{"compound": "gas-phase dissociative electron attachment e⁻ + Co(acac)(C2H4) → Co(acac)⁻ + C2H4", "system": "acac: acetylacetonato", "method": "PBE0-D3(BJ)//ωB97X-D3(BJ)", "remark": "not checked against measurements", "thermochemical onset at 0 K [eV]": 1.32}
{"compound": "gas-phase dissociative ionization e⁻ + Mg(NH2)(NHtBu) → Mg(NHtBu) + NH2⁺ + 2 e⁻", "method": "PBE0-D3(BJ)//ωB97X-D3(BJ)", "remark": "not checked against measurements", "thermochemical onset at 0 K [eV]": 14.49}
{"compound": "gas-phase ion-pair formation e⁻ + SiBr(NMe2)3 → SiBr(NMe2)2⁻ + NMe2⁺ (rearranged) + e⁻", "method": "B2GP-PLYP-D3(BJ)//ωB97X-D3(BJ)", "remark": "not checked against measurements", "thermochemical onset at 0 K [eV]": 8.18}
{"compound": "dipolar dissociation (DD) of an isolated LaCl2(NiPr2) molecule by electron impact to give LaCl2⁻ and isomerized NiPr2⁺", "method": "B2GP-PLYP-D3(BJ)//ωB97X-D3(BJ)", "remark": "not checked against measurements", "thermochemical onset at 0 K [eV]": 7.20}
{"compound": "gas-phase dissociative ionization e⁻ + MnCp(CO)(SMe2) → Mn(CO)(SMe2) + Cp⁺ + 2 e⁻", "method": "B2GP-PLYP-D3(BJ)//ωB97X-D3(BJ)", "remark": "not checked against measurements; spin-contaminated", "thermochemical onset at 0 K [eV]": 12.21}
{"compound": "gas-phase dissociative ionization e⁻ + CrO2(OEt)2 → CrO2(OEt)⁺ + OEt + 2 e⁻", "method": "ωB97M-V//ωB97X-D3(BJ)", "remark": "not checked against measurements; a structure keeps a stray imaginary mode", "thermochemical onset at 0 K [eV]": 12.60}
{"compound": "gas-phase dissociative ionization e⁻ + GeMe3(SMe) → GeMe3 + SMe⁺ (rearranged) + 2 e⁻", "method": "r2SCAN-D4//ωB97X-D3(BJ)", "remark": "not checked against measurements", "thermochemical onset at 0 K [eV]": 11.22}
{"compound": "gas-phase ion-pair formation e⁻ + Mg(EtCp)F → MgF⁺ + EtCp⁻ + e⁻", "method": "PBE0-D3(BJ)//ωB97X-D3(BJ)", "remark": "not checked against measurements", "thermochemical onset at 0 K [eV]": 9.69}
{"compound": "gas-phase dissociative ionization e⁻ + AuMe(PMe3) → Au(PMe3)⁺ + CH3 + 2 e⁻", "method": "CCSD(T)//ωB97X-D3(BJ)", "remark": "not checked against measurements", "thermochemical onset at 0 K [eV]": 8.88}
{"compound": "gas-phase ion-pair formation e⁻ + B(NH2)(NHtBu)2 → B(NHtBu)2⁺ + NH2⁻ + e⁻", "method": "PBE0-D3(BJ)//ωB97X-D3(BJ)", "remark": "not checked against measurements", "thermochemical onset at 0 K [eV]": 9.32}
{"compound": "gas-phase dissociative ionization e⁻ + PMe2(OiPr) → PMe(OiPr) + CH3⁺ + 2 e⁻", "method": "r2SCAN-D4//ωB97X-D3(BJ)", "remark": "not checked against measurements", "thermochemical onset at 0 K [eV]": 12.88}
{"compound": "free-molecule process WF6(thf) + e⁻ → WF5(thf)⁺ + F⁻ + e⁻", "system": "thf: tetrahydrofuran", "method": "PBE0-D3(BJ)//ωB97X-D3(BJ)", "remark": "not checked against measurements", "thermochemical onset at 0 K [eV]": 8.06}
{"compound": "the gas-phase dissociative electron attachment e⁻ + V(NtBu)Cl3 → V(NtBu)Cl2⁻ + Cl", "method": "PBE0-D3(BJ)//ωB97X-D3(BJ)", "remark": "not checked against measurements", "thermochemical onset at 0 K [eV]": 1.15}
{"compound": "the gas-phase dissociative ionization e⁻ + TiCl3(dmp) → TiCl2(dmp)⁺ + Cl + 2 e⁻", "system": "dmp: 3-dimethylaminopropyl", "method": "ωB97M-V//ωB97X-D3(BJ)", "remark": "not checked against measurements", "thermochemical onset at 0 K [eV]": 10.13}
{"compound": "the gas-phase dissociative electron attachment e⁻ + TiCl4(thf) → TiCl3(thf)⁻ + Cl", "system": "thf: tetrahydrofuran", "method": "B2GP-PLYP-D3(BJ)//ωB97X-D3(BJ)", "remark": "not checked against measurements", "thermochemical onset at 0 K [eV]": 1.98}
{"compound": "gas-phase ion-pair formation e⁻ + Se(NHMe)(NEtMe) → Se(NHMe)⁻ + NEtMe⁺ (rearranged) + e⁻", "method": "r2SCAN-D4//ωB97X-D3(BJ)", "remark": "not checked against measurements", "thermochemical onset at 0 K [eV]": 5.69}
{"compound": "gas-phase dissociative ionization e⁻ + MoF5(hmds) → MoF4(hmds)⁺ + F + 2 e⁻", "system": "hmds: bis(trimethylsilyl)amido", "method": "ωB97M-V//ωB97X-D3(BJ)", "remark": "not checked against measurements", "thermochemical onset at 0 K [eV]": 10.85}
{"compound": "gas-phase dissociative ionization e⁻ + SiBr(NMe2) → SiBr + NMe2⁺ (rearranged) + 2 e⁻", "method": "ωB97M-V//ωB97X-D3(BJ)", "remark": "not checked against measurements", "thermochemical onset at 0 K [eV]": 9.79}
{"compound": "gas-phase dissociative electron attachment e⁻ + GaBr3(NCMe) → GaBr2(NCMe) + Br⁻", "system": "NCMe: acetonitrile", "method": "CCSD(T)//ωB97X-D3(BJ)", "remark": "not checked against measurements", "thermochemical onset at 0 K [eV]": 0.54}
{"compound": "the gas-phase dissociative electron attachment e⁻ + InCl2(iPr-amd) → InCl(iPr-amd) + Cl⁻", "system": "iPr-amd: N,N'-diisopropylacetamidinato", "method": "PBE0-D3(BJ)//ωB97X-D3(BJ)", "remark": "not checked against measurements", "thermochemical onset at 0 K [eV]": 0.51}
{"compound": "the gas-phase dissociative ionization e⁻ + TaCl4(NiPr2) → TaCl3(NiPr2)⁺ + Cl + 2 e⁻", "method": "B2GP-PLYP-D3(BJ)//ωB97X-D3(BJ)", "remark": "not checked against measurements", "thermochemical onset at 0 K [eV]": 9.82}
{"compound": "gas-phase dissociative ionization e⁻ + SnMe2(iPr) → SnMe(iPr)⁺ + CH3 + 2 e⁻", "method": "CCSD(T)//ωB97X-D3(BJ)", "remark": "not checked against measurements", "thermochemical onset at 0 K [eV]": 9.11}
{"compound": "gas-phase dissociative electron attachment e⁻ + Si(CH2tBu)F3 → Si(CH2tBu)F2 + F⁻", "method": "CCSD(T)//ωB97X-D3(BJ)", "remark": "not checked against measurements", "thermochemical onset at 0 K [eV]": 3.74}
{"compound": "gas-phase dissociative ionization e⁻ + Te(NEt2)(OH) → Te(OH) + NEt2⁺ (rearranged) + 2 e⁻", "method": "B2GP-PLYP-D3(BJ)//ωB97X-D3(BJ)", "remark": "not checked against measurements", "thermochemical onset at 0 K [eV]": 7.07}
{"compound": "gas-phase ion-pair formation e⁻ + WO2(NMe2) → WO2⁻ + NMe2⁺ (rearranged) + e⁻", "method": "B2GP-PLYP-D3(BJ)//ωB97X-D3(BJ)", "remark": "not checked against measurements; spin-contaminated", "thermochemical onset at 0 K [eV]": 8.21}
{"compound": "Nb(SiH3)F3⁺ formation from gas-phase Nb(SiH3)F4 (e⁻ + Nb(SiH3)F4 → Nb(SiH3)F3⁺ + F + 2e⁻)", "method": "CCSD(T)//ωB97X-D3(BJ)", "remark": "not checked against measurements; a ground state's spin is unsure", "thermochemical onset at 0 K [eV]": 13.12}
{"compound": "gas-phase dissociative ionization e⁻ + HfBr(NMe2)3 → HfBr(NMe2)2 + NMe2⁺ (rearranged) + 2 e⁻", "method": "r2SCAN-D4//ωB97X-D3(BJ)", "remark": "not checked against measurements", "thermochemical onset at 0 K [eV]": 9.98}
{"compound": "gas-phase dissociative ionization e⁻ + TePhCl → TeCl + Ph⁺ + 2 e⁻", "method": "ωB97M-V//ωB97X-D3(BJ)", "remark": "not checked against measurements", "thermochemical onset at 0 K [eV]": 10.76}
{"compound": "the gas-phase dissociative ionization e⁻ + Mo(CO)5(py) → Mo(CO)5⁺ + pyridine + 2 e⁻", "system": "py: pyridine", "method": "PBE0-D3(BJ)//ωB97X-D3(BJ)", "remark": "not checked against measurements", "thermochemical onset at 0 K [eV]": 9.71}
{"compound": "the gas-phase dissociative ionization e⁻ + MgCl(NHtBu) → MgCl⁺ + NHtBu + 2 e⁻", "method": "CCSD(T)//ωB97X-D3(BJ)", "remark": "not checked against measurements", "thermochemical onset at 0 K [eV]": 11.09}
{"compound": "gas-phase dissociative electron attachment e⁻ + Cr(CO)4(NMe3) → Cr(CO)3(NMe3)⁻ + CO", "method": "B2GP-PLYP-D3(BJ)//ωB97X-D3(BJ)", "remark": "not checked against measurements; the double hybrid and the other functionals disagree; spin-contaminated", "thermochemical onset at 0 K [eV]": 2.24}
{"compound": "gas-phase dissociative ionization e⁻ + MoO(NMe2)2 → MoO(NMe2) + NMe2⁺ (rearranged) + 2 e⁻", "method": "PBE0-D3(BJ)//ωB97X-D3(BJ)", "remark": "not checked against measurements", "thermochemical onset at 0 K [eV]": 8.94}